DFT results

## RbPrS2 (space group R-3m), electrons
HSE results
highest power factor normalised by the relaxation time at room temperature: 12 ×10¹⁰ W/(m K² s)
highest power factor normalised by the relaxation time at 600 K: 32 ×10¹⁰ W/(m K² s)
highest power factor normalised by the relaxation time at 900 K: 58 ×10¹⁰ W/(m K² s)

## Ag₂HgGeTe₂Se₂ (space group Fmm2), conduction-band electrons
r2SCAN+SOC results
remark: The undoped crystal's own electrons and holes change the coefficient by 10 μV/K or more up to 10¹⁹ per cm³ at 300 K, up to 10¹⁹ at 600 K and up to 10²⁰ at 900 K, and the second set's often at heavier doping and lower temperature too. Those values hang on the overlap, and on giving electrons and holes the same relaxation time. r2SCAN can close a real gap. HSE06 gives these bands a gap of 0.20 eV
highest power factor normalised by the relaxation time at room temperature: 3.2 ×10¹⁰ W/(m K² s)
highest power factor normalised by the relaxation time at 600 K: 12 ×10¹⁰ W/(m K² s)
highest power factor normalised by the relaxation time at 900 K: 23 ×10¹⁰ W/(m K² s)